Computed values

Calculations on AuCu3Sn4 (space group C2/m, No. 12) with MS2 (remark: doubtful: it includes the strain energy of another functional's geometry) yield an enthalpy of formation of -0.14 eV per atom.

With rVV10, we obtain for Sn4NF4Cl (space group Cm) an enthalpy of formation of -1.53 eV per atom.

Calculations on Co8GeN (space group P-42m, No. 111) with PBEsol yield an enthalpy of formation of 0.29 eV per atom.

Calculations on Al8BC5 (space group R-3m, No. 166) with PET-OMat-S (machine-learned potential) yield an enthalpy of formation of -0.09 eV per atom.

With PET-MAD-S 1.6 (machine-learned potential), we obtain for Sn2ZnTe3 (space group P-3m1, No. 164) an enthalpy of formation of -0.26 eV per atom.

Calculations on InGa3AlSb5 (space group Imm2, No. 44) with PBE yield an enthalpy of formation of -0.15 eV per atom.

With LDA, we obtain for WMo3S7Te (space group P3m1, No. 156) (remark: doubtful: it includes the strain energy of another functional's geometry) an enthalpy of formation of -0.94 eV per atom.

Calculations on WMo4 (space group R-3m, No. 166) with LAK (remark: doubtful: it includes the strain energy of another functional's geometry) yield an enthalpy of formation of 0.46 eV per atom.